Computed values

Formula	Space group	System	Functional	Electron affinity χ [eV]
Mg3ZnO4	R-3m	(11-20) surface, 7.5 Å film	GGA-PBEsol	3.28